First-principles data

Formula & Symmetry & System & Theory & Remark & Result \\
\hline
β-Si$_{3}$N$_{4}$(0001) (6.0 NH$_{2}$/nm², 6.0 NH/nm²) & - & surface N atom (bonded to 2 H and Si, and to Hf of the adsorbate; donating an H bond to N; level with the adsorbate-free surface's top heavy atom) beside the adsorbed product of the step Hf-N-H* + SiH2I2 → Hf-N-SiH2I* + HI (earlier: HfCl4 binds at N-H and loses Cl as HCl, then NH3 replaces the grafted group's Cl with NH2, releasing HCl (three times)), adsorbed at a surface density of 0.67 × 10¹⁴ per cm² & r2SCAN on r2SCAN+rVV10 geometries & the product may have lower forms & ground-state Bader charge of N -1.66 e; q$_{Bader}$(N) with the core hole (hole charge included) -1.45 e \\
monoclinic HfO2 & P21/c & Zr on Hf's site next to a vacancy of O, on the O site with 3 Hf neighbours at a mean 2.08 Å, net spin 1 μB at charge +1 and 0 μB at charge 0, in a metastable form at charge 0 & r²SCAN & the host also self-traps holes; such energies were too low in their lab check & vertical emission energy for radiative hole capture at charge state 0 2.39 eV; E$_{opt}$ (vertical), hole photoionization to the valence band from charge +1 4.25 eV \\
LaCl3(10-10) & - & reaction La(OiPr)* + Cl* + iPrOH(g) → La(OiPr)2* + HCl(g) at a top La atom (originally bonded to 8 Cl), 1.96 nm² cell & rev-vdW-DF2//r2SCAN+rVV10 & not checked against measurements & ΔE of ligand uptake 0.44 eV \\
InGaZnO4 & P2/m & interstitial O next to interstitial O, Ga and Zn ordered in rows, charge -2, on the O site with 2 Ga at 1.89 to 1.90 Å and 2 Zn at 1.99 to 2.34 Å, atom: O with 1 O at 1.50 Å, 1 Ga at 1.91 Å and 2 Zn at 2.08 to 2.23 Å, part of the defect & HSE06 ΔSCF on r2SCAN geometries & such values missed their lab check & O 1s BE shift referenced to the mean over O sites in the pristine host 0.93 eV \\
amorphous Ga-Zn oxide (Ga:Zn = 1:2) & - & Zn atom (bonded to 5 O; to 4 O without the defect; 3.21 Å from the defect) at interstitial H (charge -1; as a hydroxyl; nearest metals Ga at 2.3 Å, Ga at 2.5 Å, Ga at 2.6 Å, Zn at 3.1 Å and Zn at 3.1 Å) & r²SCAN & such values missed their lab check; a learned potential made the glass; metals trap two of the electrons, and in HSE06 such forms are almost never as stable as charge +1; the sign means little, as η is near 1 & QCC C_Q for Zn-67 -13.7 MHz; asymmetry η$_{Q}$ of the quadrupole coupling tensor 0.95 \\
Ga dangling bond back-bonded to three N atoms near the Al$_{2}$O$_{3}$/Al$_{0.25}$Ga$_{0.75}$N(0001) interface & - & 0.9 Å into the Al0.25Ga0.75N from interface 1, the Ga face, (0001), of Al0.25Ga0.75N against Al2O3, total charge 0, reaction: Ga• + HCl → Ga-Cl + H & LC-ωPBE & one path at one site in one model; not checked against measurements & ΔE$_{IS}$ vs. DB⁰ + HCl(g) 2.21 eV; energy at the top of the minimum-energy path relative to the unreacted neutral dangling bond and isolated HCl 2.29 eV; final-state energy on the reaction path, measured from the unreacted neutral dangling bond and isolated HCl 1.64 eV; reaction energy from isolated reactants to isolated products 1.36 eV \\
a-SiCN:H (39 at.% H, Si$_{36}$N$_{22}$C$_{28}$H$_{54}$) & - & reaction Si-H + H2O → Si-OH + H2 of one molecule with one Si-H bond, for cleavage of one typical Si–H bond of length 1.49 Å, Si center bound to 1 H, 1 N and 2 C, departing H bound to 1 Si & rev-vdW-DF2 on r2SCAN+rVV10 geometries & barely checked against measurements; the glass is a bond-switching model; probably about 0.2 eV too low, to judge by coupled cluster on molecules & ΔE‡ (relative to the separated gas molecule and glass) 1.49 eV; E$_{a}$ (from the molecule's lowest state next to the bond) 2.08 eV \\
the reaction SiCl3OC(CH3)(CHC(CH3)(O))* → acac* + SiCl3* on Ni/Si-terminated NiSi(111) & - & acac: acetylacetonate & harmonic transition-state theory on optB88-vdW//rev-vdW-DF2 & the same calculation in rev-vdW-DF2 missed its lab check on barriers; a lower, chelated state may have been missed; only an estimate, as no saddle converged & 200 °C forward rate constant, log10(k/s⁻¹) 0.4; 300 °C forward rate constant, log10(k/s⁻¹) 2.5; 400 °C forward rate constant, log10(k/s⁻¹) 4.1 \\
amorphous In-Ga-O with In:Ga = 3:1 & - & Ga atom (bonded to 5 O; 3.90 Å from the defect) at an O vacancy (charge +2; the missing O was bonded to 3 In; nearest metals In at 2.3 Å, In at 2.4 Å, In at 2.5 Å, In at 2.8 Å and Ga at 3.7 Å) & HSE06 on r2SCAN geometries & such values missed their lab check; a learned potential made the glass; the sign means little, as η is near 1 & C_Q (e²qQ/h) of ⁷¹Ga 28.4 MHz \\
LaMgRh & Pnma, No. 62 & geometry optimized at the r²SCAN level, axis convention b < a < c & PBEsol & - & average carrier speed at the Fermi level 3.32 ×10⁵ m/s \\
H$_{2}$ adsorbed on Rh(111) with an O precoverage of 9.9 nm⁻² & - & surface cell area 1.01 nm² & rev-vdW-DF2 & the search may have missed a lower arrangement of the layer & internal H-H bond length of the adsorbate 0.75 Å \\
isolated Fe atom on substrate-free 1H-MoS$_{2}$ single layer with a through-thickness S divacancy, one S atom missing from each face at the same lateral site & - & - & RPBE on r2SCAN+rVV10 geometries & not checked against measurements & through-plane migration barrier across the sheet from the landing site 2.55 eV \\
AlSb & F-43m & Ge on Al's site at the intrinsic stacking fault on (111), charge +1 & r2SCAN (VASP) & - & Q$_{Bader}$(Ge), site nearest the fault plane 0.1 e; d$_{min}$(Ge–Sb) at the site closest to the fault plane 2.683 Å; off-center displacement of Ge at the site closest to the fault plane 0.01 Å; Bader charge on Ge in the bulk-like region far from the fault 0.1 e; distance from Ge to its nearest Sb neighbor in the bulk-like region far from the fault 2.684 Å; distance of the Ge atom from its ideal site in the bulk-like region far from the fault 0.00 Å \\
gaseous ZnMe(NSi2H6)⁻ & - & doublet, anion of: (disilylamido)(methyl)zinc & ωB97X-D3(BJ) & - & d(Zn–C) 2.035 Å; d(Zn–N) 2.011 Å; C–Zn–N angle 116 deg \\
a 4-atom Ru cluster on bare RuAl(110) & - & lowest form found, unreacted with the surface & r2SCAN+rVV10 & this method missed its lab check; the program warned about an electronic state; the slab's magnetism may be an artefact & energy gain per atom on clustering of isolated adatoms (positive if clustering is favorable) 0.47 eV; E$_{detach}$ (one atom to an isolated adatom) 1.22 eV; ΔE per atom relative to bulk metal 1.11 eV; per-atom atomisation energy of the adsorbed cluster into gas-phase atoms, leaving the clean slab 5.56 eV; E_2 + E_2 − E$_{N}$ (adsorbed clusters, N the total number of atoms) 1.18 eV \\
Cu$_{2}$O(100) surface bearing 5.6 bridging OH groups per nm², representing the native oxide of copper & - & reaction RuO4 → RuO3* + O*, lateral cell area 1.43 nm², under 10 Pa of gas & transition-state theory on optB88-vdW//r2SCAN+rVV10 & r2SCAN+rVV10 missed its lab check on sticking probabilities; a lower path may exist; a spin crossing wasn't calculated; a structure isn't fully relaxed; an electron probably moves on adsorption; its electronic state is in doubt; with estimated vibrations & log10 of the rate constant from the adsorbed state in s⁻¹ at 250 °C 2.1 \\
beta-Ga2O3 & C2/m & P on O's site, threefold (two tetrahedral Ga neighbors) O site, charge -1, P relaxed off the site, no free-carrier scattering, 1e20 defects/cm³, axes b < c < a & r2SCAN + T-matrix and Boltzmann transport & this method missed its lab check on dopants that give free carriers; the defect's scattering is probably a little low & κ$_{L}$ along a at 300 K 11.4 W/m·K; lattice contribution to the thermal conductivity along [010] at 300 K 17.0 W/m·K; lattice contribution to the thermal conductivity normal to both the a and b axes at 300 K 14.4 W/m·K \\
2H-MoS$_{2}$ & - & sulfur divacancy ($\mathrm{V_{S}}$–$\mathrm{V_{S}}$), 2H polytype, at the measured lattice, charge 0, atom: S with 3 Mo at 2.38 to 2.44 Å, 3.1 Å from the defect & HSE06 ΔSCF on r2SCAN geometries & such values missed their lab check, which had only other elements & S 2p binding energy shift with respect to the pristine bulk 0.08 eV \\
two-atom system of uncharged Te and Ir in free space & - & lowest state found, impact parameter b = 0, vs. E$_{cm}$ & scalar-relativistic Hartree-Fock & not checked against measurements & classical turning point at 300 eV 1.019 Å; classical turning point at 1000 eV 0.763 Å; classical turning point at 3000 eV 0.561 Å \\
bromellite (BeO) & - & $\mathrm{P_{i}}$ migration, path: the lowest for long-range travel, charge -1 & r²SCAN & a rival form or path lies close; not checked against measurements & pressure derivative of the migration barrier, dE_m/dP 0.9 Å^3; strain derivative of the migration barrier for biaxial strain in the (001) plane (tensile positive) -72 meV/%; (∂E$_{m}$/∂ε)_min over orientations, uniaxial stress along [100], tension positive -74 meV/%; upper limit over orientations of the slope of hopping barrier versus tensile strain, uniaxial loading along [100] 13 meV/% \\
In-O bond breaking by H$_{3}$PO$_{4}$(aq) in In$_{2}$O$_{3}$ modeled as an In(OH)F(H$_{2}$O)-OIn(OH)$_{2}$(H$_{2}$O) cluster & - & explicit solvation by 3 further H2O, 1 mol dm⁻³ etchant, mechanism in which the metal first coordinates the new ligand & PBE0-D3(BJ)/SMD//B3LYP-D4 & this method missed its lab check; the change with temperature is unreliable; the metal has fewer neighbors than in many solids, so may react far more easily than its film; the metal may hold too few waters; ωB97M-V's barriers on metals are below measured ones; forms with a further bridge, which can be much lower, were left out & log₁₀(k$_{TST}$/s⁻¹) per bond (80 °C, [etchant] = 1 M) 7.1; log₁₀(k$_{TST}$/s⁻¹) per bond (160 °C, [etchant] = 1 M) 8.1 \\
reaction [GeCl$_{5}$(H$_{2}$O)]⁻ (octahedral, singlet) → [GeCl$_{5}$]⁻ (trigonal bipyramidal, singlet) in water & - & H₂O(l) used to balance the equation & ωB97M-V/SMD//B3LYP-D4 with no outer waters & not checked against measurements & standard Gibbs energy change at 25 °C -11.8 kJ/mol \\
Ca-substituted perovskite BaTiO$_{3}$ (4 Ca on Ba sites per 8 formula units) & - & one SQS supercell at zero stress, Pmm2 symmetry, a$_{pc}$ ≤ b$_{pc}$ ≤ c$_{pc}$ & LDA & the same calculation in r2SCAN+rVV10 missed its lab check; the perovskite cell's tilts and polarity may come from its cation order; the cell is polar, so this may be a frozen ferroelectric's response & soft-mode frequency (E ∥ a) 86 1/cm; soft-mode frequency (E ∥ b) 41 1/cm; soft-mode frequency along the c axis 168 1/cm; fraction of the a-axis ionic permittivity due to the soft mode 0.35; soft-mode fraction of the ionic dielectric constant along b 0.74; fractional soft-mode contribution to ε$_{ion}$ along c 0.13 \\
corundum (Al$_{2}$O$_{3}$) & - & gold interstitial ($\mathrm{Au_{i}}$), net spin moment: 0 μB for charge +3, 1 μB for charge +2, metastable defect configuration for charge +2 & DD-r2SCAN & the same atoms are lower as another defect & (3+/2+) level relative to the valence band maximum 3.01 eV; (3+/2+) level's depth below the conduction band minimum 7.14 eV \\
gas-phase reaction Zr(OEt)4 → ZrH(OEt)3 + MeCHO & - & - & PBE0-D3(BJ) & not checked against measurements & ΔH$_{rxn}$ at 298 K 233.2 kJ/mol; molar reaction entropy Δ_rS_m at 298 K and 1 bar 185 J/(mol K) \\
first intermediate in the aqueous cleavage of the Ge-O bond of GeCl3-OGeH3 (a cluster model of GeO2) by water & - & 3 further explicit waters, in pure water, associative path; at this point: adduct & ωB97M-V/SMD//B3LYP-D4 & - & WBI of the Ge–O bond to the leaving group 0.76; q$_{IAO}$(central Ge) 1.26 e; IAO charge q(O) of the leaving atom -0.90 e \\
Rh(acac)3 adsorbed on Si-terminated MnP-type RhSi(011) (axes b < a < c) precovered with 2.5 N(CH3)2 per nm² & - & 1.58 nm² cell, acac: acetylacetonate & RPBE//rev-vdW-DF2 & the same calculation in rev-vdW-DF2 missed its lab check on clean surfaces; it binds differently on the clean surface & weakening of adsorption relative to the clean surface (positive if weaker) -0.27 eV \\
In-Ga-Zn oxide (amorphous, 2:3:1 metal atomic ratio) & - & H atom (of a hydroxyl; nearest O at 0.969 and 1.94 Å; its O has Ga at 2.05 Å (which has 5 O), Ga at 2.09 Å (6 O), In at 2.38 Å (5 O)) at interstitial H (charge -1; as a hydroxyl; nearest metals Ga at 2.3 Å, Ga at 2.4 Å, Ga at 2.5 Å, In at 2.5 Å and In at 2.8 Å) & LAK on r2SCAN geometries & such values missed their lab check, which had only other elements; a learned potential made the glass; it may ionize in a larger cell; metals trap two of the electrons, and in HSE06 such forms are almost never as stable as charge +1 & ²H QCC (C_Q) 0.278 MHz; asymmetry η$_{Q}$ of the quadrupole coupling tensor 0.03 \\
clean GaAs(001)-c(4×4)β & - & reaction H2S(g) → SH* + H* (dissociative adsorption) at the two atoms of one dimer (bare As and bare As), the dimer is the middle one of its block, 1.28 nm² cell & transition-state theory on r2SCAN+rVV10 & this method missed its lab check on barriers & decadic logarithm of the rate per available site in 1/s, from the gas phase over the barrier, at 1 Torr and 400 °C -6.0; decadic logarithm of the rate per available site in 1/s, from the gas phase over the barrier, at 1 Torr and 550 °C -4.3; decadic logarithm of the rate per available site in 1/s, from the gas phase over the barrier, at 1 Torr and 700 °C -3.2; base-10 logarithm of the rate constant (s⁻¹) at 400 °C, with the adsorbed state as the initial state 1.4 \\
Si DB with N_2O backbonding near the Si$_{4}$O$_{5}$N$_{2}$/Si(001) interface & - & 1.9 Å into the amorphous Si4O5N2 from interface 1, total charge 0, reaction: Si• + HCl → Si-Cl + H & r²SCAN & one path at one site in one model; an end point may not be fully relaxed; not checked against measurements & ΔE$_{IS}$ vs. DB⁰ + HCl(g) -0.27 eV; energy at the top of the minimum-energy path relative to the unreacted neutral dangling bond and isolated HCl 0.58 eV; final-state energy on the reaction path, measured from the unreacted neutral dangling bond and isolated HCl 0.08 eV; reaction energy from isolated reactants to isolated products 0.14 eV \\
the aqueous cleavage of the Si-O bond of Si(OSiH3)F2-OSiH3 (a cluster model of SiO2) by water & - & 3 further explicit waters, in pure water, an alternative to the lowest path found, associative path & ωB97M-V/C-PCM//B3LYP-D4 & this method missed its lab check & Gibbs free energy barrier at 25 °C (largest rise from the reactants or any preceding minimum) 57.0 kJ/mol \\
F⁻ formation from gas-phase SiHFBr$_{2}$⁻ by neutral loss of SiHBr$_{2}$ & - & - & ωB97M-V//ωB97X-D3(BJ) & not checked against measurements & 0 K dissociation energy 3.85 eV \\